{"compound": "aminated m-HfO2(001) (3.8 μ-NH2 and 3.8 μ-OH per nm²)", "system": "RuO4 adsorbed, in-plane cell area 1.06 nm²", "method": "r2SCAN+rVV10", "remark": "includes a rearrangement of the surface; the slab has a lower form", "change in surface dipole moment per simulation cell upon adsorption (positive when its positive end faces outward) [e Å]": -0.11, "vibrational zero-point term in the adsorption energy [eV]": 0.04, "harmonic adsorption entropy at 250 °C and 1 bar [J/(mol K)]": -176}
{"compound": "bare W(110) surface", "system": "tris(acetylacetonato)ruthenium adsorbed, in-plane cell area 1.48 nm²", "method": "r2SCAN+rVV10", "remark": "crowded by its periodic images; the adsorbed molecule has a nearly broken bond", "change in surface dipole moment per simulation cell upon adsorption (positive when its positive end faces outward) [e Å]": 1.52, "work function change upon adsorption [eV]": -1.84, "vibrational zero-point term in the adsorption energy [eV]": -0.20, "harmonic adsorption entropy at 250 °C and 1 bar [J/(mol K)]": -329}
{"compound": "TiN(111) capped by 1 ML O in the next-layer N positions, with one in three O bearing H", "system": "bis(tert-butylimido)bis(dimethylamido)molybdenum adsorbed, in-plane cell area 1.62 nm²", "method": "r2SCAN+rVV10", "change in surface dipole moment per simulation cell upon adsorption (positive when its positive end faces outward) [e Å]": 0.65, "work function change upon adsorption [eV]": -0.72, "vibrational zero-point term in the adsorption energy [eV]": 0.01, "harmonic adsorption entropy at 250 °C and 1 bar [J/(mol K)]": -240}
{"compound": "α-cristobalite SiO2(101) surface with a single-silanol density of 4.9 nm⁻²", "system": "bis(ethylbenzene)molybdenum adsorbed, in-plane cell area 1.63 nm²", "method": "r2SCAN+rVV10", "change in surface dipole moment per simulation cell upon adsorption (positive when its positive end faces outward) [e Å]": 0.43, "vibrational zero-point term in the adsorption energy [eV]": 0.05, "harmonic adsorption entropy at 250 °C and 1 bar [J/(mol K)]": -192}
{"compound": "Si(110), with one H on each top Si atom", "system": "MoCl5 adsorbed, 1.25 nm² cell", "method": "r2SCAN+rVV10", "change in surface dipole moment per simulation cell upon adsorption (positive when its positive end faces outward) [e Å]": -0.21, "vibrational zero-point term in the adsorption energy [eV]": 0.01, "harmonic adsorption entropy at 250 °C and 1 bar [J/(mol K)]": -167}
{"compound": "bare cubic TaN(100), distorted", "system": "bis(dimethylamino)dimethylsilane adsorbed, 1.54 nm² cell", "method": "r2SCAN+rVV10", "remark": "a structure isn't fully relaxed; the ideal slab's distortion is peculiar to this cell", "change in surface dipole moment per simulation cell upon adsorption (positive when its positive end faces outward) [e Å]": 0.47, "work function change upon adsorption [eV]": -0.58, "vibrational zero-point term in the adsorption energy [eV]": 0.11, "harmonic adsorption entropy at 250 °C and 1 bar [J/(mol K)]": -269}